Computed values

With r2SCAN+SOC, we obtain for In<sub>6</sub>ZnP<sub>5</sub>As<sub>2</sub> in C2 (widely separated impurity pair) (remark: doubtful: it includes the strain energy of another functional's geometry) a pair binding energy (negative = bound) of 0.061 eV.

Calculations on the (001) CuAuPd<sub>3</sub> surface in C2/c (6.7 Å slab) with BLYP (remark: doubtful: it includes the strain energy of another functional's geometry) yield an E<sub>surf</sub> of 0.85 J/m².

Calculations on the (110) Mo<sub>4</sub>W<sub>3</sub>Nb<sub>4</sub> surface in C2/m (8.9 Å slab) with DFT-PBEsol yield a calculated bandgap energy of 0.00 eV.

Calculations on PdYMg in Pnma with DFT-PBEsol yield an electronic DOS in a window of about ±0.4 eV centered on the Fermi energy of 0.632 states/eV per atom, a VRH shear modulus G of 25.70 GPa, a Young's modulus (Voigt–Reuss–Hill average) of 69.41 GPa, a ν<sub>VRH</sub> of 0.350, a longitudinal wave speed c<sub>L</sub> in a polycrystal of 4.395 km/s and a polycrystalline transverse sound velocity of 2.109 km/s.

Calculations on Fe substituting for Ti in B11 TiAu in P4/nmm (1 in 16) with vdW-DF-C09 yield an electronic DOS in a window of about ±0.4 eV centered on the Fermi energy of 0.684 states/eV per atom, a degree of spin polarisation around E<sub>F</sub> of 4.96 %, a net magnetic moment of the simulation cell (spin only) of 2.883 μ_B and a max. atomic spin moment m<sub>s</sub> of 2.670 μ_B.

Calculations on Vac<sub>V</sub><sup>×</sup> in VAg<sub>2</sub>KO<sub>4</sub> in I-42m (32-atom cell, μ<sub>i</sub> = μ<sub>i</sub>(pure element)) with DFT-HSE06 (remark: doubtful: it includes the strain energy of another functional's geometry) yield an E<sub>f</sub> of 15.02 eV.

With PET-OMat-S (machine-learned potential), we obtain for chromium diarsenide (CrAs<sub>2</sub>) in Cmc2<sub>1</sub> a lowest q = 0 optical phonon frequency ν<sub>opt</sub> (minus sign if imaginary) of 120.3 cm^-1.

With DFT-r2SCAN, we obtain for the (100) surface of La4CoCl5 in C2/m (16.0 Å film) an electron affinity χ of 2.24 eV.